Calculated properties

Within HSE06, a Co-on-Ti substitution in anatase (titania) (charge -1, spin 2, about Cs symmetry, nucleus: Ti with 6 O at 1.87 to 2.00 Å, 3.78 Å from the atom with the most spin) (remark: hardly checked against measurements for such a metal) is found to have an isotropic ⁴⁷Ti hyperfine coupling a of -0.88 MHz and an axial ⁴⁷Ti hyperfine coupling b (A∥ = a + 2b) of -0.22 MHz.